DFT results

OH-terminated amorphous Al₂O₃ (restructured, HF uptake of 7.2 molecules nm⁻²), surface area of 1.11 nm² per cell by RPBE//r2SCAN+rVV10 (remark: a rebuilt layer, which a real surface needn't reach; one patch of a glass that a learned potential made) => shift of the vacuum level from the unmodified surface (against the potential deep in the slab) 1.58 eV
aqueous-phase Si–Cl scission of SiH₃-Cl by the OH⁻ ion, 3 additional explicit water molecules, 1 M etchant, direct pathway without adduct formation by ωB97M-V/SMD//B3LYP-D4 (remark: this method missed its lab check; the change with temperature is unreliable; rough, as its top isn't a saddle) => Gibbs energy barrier at 80 °C (largest rise from the reactants or any minimum reached first) 40.7 kJ/mol, log10 of the Eyring rate per bond in s⁻¹ (80 °C, 1 mol/L of etchant) 6.8
amorphous In-Ga-Zn-O (In:Ga:Zn = 1:1:4), O atom (bonded to 4 Zn; 3.22 Å from the defect) at interstitial H (charge -1; as H on metal; nearest metals Ga at 1.6 Å, Zn at 2.6 Å, Zn at 2.9 Å, Zn at 3.0 Å and Zn at 3.0 Å) by LAK on r2SCAN geometries (remark: such values missed their lab check; a learned potential made the glass; usually not the lowest form at this charge; the sign means little, as η is near 1) => quadrupole coupling C_Q of ¹⁷O -2.34 MHz
pseudomorphic Zn on Ag(110) by rev-vdW-DF2 (remark: the same calculation in r2SCAN+rVV10 missed its lab check on wetting) => energy per atom to add monolayer 1 from the unstrained bulk metal (negative if it wets) -0.20 eV, change in surface energy from the first monolayer, against the bulk metal -0.27 J/m², binding energy per atom of the first monolayer against free atoms (positive if bound) 1.31 eV, energy per atom to bury the first monolayer under the substrate's top layer 0.12 eV
adsorbate-free β-Si₃N₄(0001), O atom (bonded to O, and to Si of the surface) of intact adsorbed O2, coverage 0.67 × 10¹⁴ cm⁻² by r2SCAN ΔSCF on r2SCAN+rVV10 geometries (remark: not checked against measurements; the surface is metastable, as it has a lower form; at best metastable, as a reacted form is lower) => initial-state part of the O 1s shift (relative to O bonded to 2 H in gaseous H2O) 1.47 eV
Pd adatom on a freestanding 1T-phase PtSe₂ monolayer by r2SCAN+rVV10+SOC (remark: such values missed their lab check) => transition level above valence band (+1/0) -0.10 eV, transition level below conduction band (+1/0) 1.50 eV, transition level relative to the vacuum level (+1/0) -5.86 eV, transition level above valence band (0/-1) 1.55 eV, transition level below conduction band (0/-1) -0.16 eV, transition level relative to the vacuum level (0/-1) -4.20 eV
reaction SnH₂(CF₃)(g) + e⁻ → SnH₂(g) + CF₃⁻(g) by PBE0-D3(BJ)//ωB97X-D3(BJ) (remark: not checked against measurements) => thermochemical threshold energy at 0 K 0.12 eV
α-BeO, substitutional Ru impurity at the Be site (Ru_Be) by G0W0@r2SCAN + r2SCAN relaxation energies (remark: less sure for a partly filled d or f shell; an unsure finite-size correction; the carriers may be the host's own; a charge may not be stable; the host's gap may be too narrow; not converged with the cell's size; not checked against measurements) => transition level above valence band (+3/+2) 1.18 eV
interstitial N at the Σ5 (210)[001] symmetric tilt grain boundary in L12 Al3Sc, one solute atom per 1.12 nm² by r²SCAN (remark: not checked against measurements) => segregation energy from an interstitial site in bulk Al3Sc (negative if bound) (most stable site) -0.75 eV
monoclinic HfO₂(010) film with Mo(110) top and bottom electrodes and 5.6 × 10¹⁴ cm⁻² of extra oxygen, Hf atom (bonded to 7 O at 2.08 to 2.27 Å; 3.1 Å into the monoclinic HfO2(010) from the electrode's outer plane) in a stack by PBEsol ΔSCF on r2SCAN geometries (remark: atoms' shifts narrowly missed their lab check; one small model of the interface; a final state screened by an electron from the metal, up to 1 eV under the poorly screened one; the shift's zero is unsure by a few tenths of an eV; the frozen core made Hf's shifts 21% too large in test molecules) => core-level Hf 4f binding-energy shift (relative to the mean line 3 to 5.5 Å from the metal in the monoclinic HfO2(010)) 0.04 eV, initial-state part of the Hf 4f shift (relative to the mean line 3 to 5.5 Å from the metal in the monoclinic HfO2(010)) 0.18 eV, final-state (screening) part of the Hf 4f shift (relative to the mean line 3 to 5.5 Å from the metal in the monoclinic HfO2(010)) -0.14 eV
asymmetrical (6̄ 6 5)/(1 1̄ 3̄) tilt grain boundary formed by a 34.3° relative rotation around [110] in the CsCl-type phase of NiAl by r²SCAN (remark: a lower structure may exist) => excess volume per area 0.38 Å, shortest Al-Al distance 2.65 Å, shortest Al-Ni distance 2.27 Å, shortest Ni-Ni distance 2.40 Å
alpha-GaN, Ga vacancy (V_Ga), charge -1, spin 1, about Cs symmetry, nucleus: Ga with 4 N at 1.92 to 1.95 Å, 1.92 Å from the atom with the most spin, mean of 4 alike by PBEsol on HSE06 geometries => quadrupole coupling eQVzz/h of ⁶⁹Ga 11.6 MHz, net spin on the atom (in its Voronoi cell) -0.002 electrons
N on O's site in amorphous InGaZnO4 of low density (5.53 g/cm³), at an O site originally bonded to Ga at 1.90 Å, In at 2.25 Å, In at 2.25 Å, In at 2.32 Å by HISS (remark: a learned potential made the glass; not checked against measurements, and a related check on crystals missed; one site in one model) => transition level below conduction band (+1/-1) 1.06 eV, transition level above valence band (+1/-1) 2.36 eV
amorphous In-Ga-Zn oxide (In:Ga:Zn = 2:2:1), O atom (bonded to 1 In and 2 Ga at 1.83 to 2.17 Å), defect-free, quenched sample 6 by r2SCAN with semicore states (remark: such values missed their lab check; a learned potential made the glass) => quadrupole coupling C_Q of ¹⁷O 4.82 MHz
the gas-phase ion-pair formation e⁻ + NH2OH → H2NO⁺ + H⁻ + e⁻, parent molecule: hydroxylamine by r2SCAN-D4//ωB97X-D3(BJ) (remark: not checked against measurements) => thermochemical threshold energy at 0 K 11.66 eV
SiO₂, primary knock-on silicon atom, α-quartz type, 4-fold O coordination, 180 atoms per supercell, 0 K, a single 29.7 eV knock-on event about 3° off the compression direction of one of the atom's bonds, at 3° to the vector to a bonded atom and 109° to the c axis, aimed 0.1 Å wide of the O atom 1.6 Å downrange by RPBE on r2SCAN geometries (remark: not checked against measurements) => energy stored in the relaxed damage 9.13 eV
La,F-codoped monoclinic ZrO₂ (P21/c) with La on 3.12% of cation sites and F on 1.56% of anion sites, no applied stress, one SQS realization with cell contents Zr₃₁LaO₆₃F by LDA (remark: not checked against measurements) => shortest edge of the pseudocubic cell 5.113 Å, middle edge of the pseudocubic cell 5.198 Å, longest edge of the pseudocubic cell 5.253 Å
gaseous HfBr(NMe2)2, name: bromobis(dimethylamido)hafnium by binary-encounter-Bethe (BEB) theory on Hartree-Fock orbitals with an ωB97M-V threshold (remark: not checked against measurements; Hartree-Fock's electronic state may differ from DFT's) => total electron-impact ionization cross section at 8 eV 0.478 Å², total electron-impact ionization cross section at 10 eV 1.01 Å², total electron-impact ionization cross section at 12 eV 2.18 Å², total electron-impact ionization cross section at 15 eV 4.80 Å², total electron-impact ionization cross section at 20 eV 9.90 Å², total electron-impact ionization cross section at 30 eV 17.1 Å²
O migration along the fcc Cu Σ11 (113)[11̄0] symmetric tilt GB by RPBE (remark: the same calculation in r2SCAN missed its lab check) => segregation energy from its most stable site in bulk Cu (negative if bound) -0.57 eV
bimolecular gas-phase exchange TaF₅ + Al(C₂H₅)₃ → Ta(C₂H₅)F₄ + Al(C₂H₅)₂F by ωB97X-D3(BJ) => Ta-F distance (reacting bond in the first reactant) 1.85 Å, Ta-F Mayer bond order (reacting bond in the first reactant) 1.07, Hirshfeld charge on the Ta in the first reactant 1.04 e, Al-C distance (reacting bond in the second reactant) 1.96 Å, Al-C Mayer bond order (reacting bond in the second reactant) 1.03, Hirshfeld charge on the Al in the second reactant 0.57 e
diamond cubic Si (Fd-3m), In on Si's site next to a vacancy of Si, charge 0, spin 1/2, about C2h symmetry, nucleus: Si with 4 Si at 2.36 to 2.38 Å, 3.93 Å from the atom with the most spin, mean of 2 alike by r2SCAN on HSE06 geometries (remark: sensitive to the k-mesh; the isotropic part lacks core polarization) => isotropic ²⁹Si hyperfine coupling a -12.2 MHz, axial ²⁹Si hyperfine coupling b (A∥ = a + 2b) -1.97 MHz
amorphous Ga₂O₃, O atom (bonded to 3 Ga at 1.81 to 1.92 Å), no defects, quench #4 by HSE06 on r2SCAN geometries (remark: such values missed their lab check; a learned potential made the glass) => quadrupole coupling C_Q of ¹⁷O 6.20 MHz
reaction Ru(EtCp)(dmpd)* → Ru(dmpd)* + (EtCp)* on Ru(0001) precovered with 5.0 O per nm², 1.59 nm² cell, dmpd: 2,4-dimethylpentadienyl by rev-vdW-DF2 (remark: this method missed its lab check on clean surfaces' barriers; the saddle is mainly another motion than the bond's breaking; the clean surface's value is doubtful) => energy of the transition state less that on the clean surface, both relative to the gas 0.90 eV
gaseous ZnEt(OEt), name: ethoxo(ethyl)zinc by ωB97M-V//ωB97X-D3(BJ) => change in the cation's energy on relaxing from the neutral's geometry -0.33 eV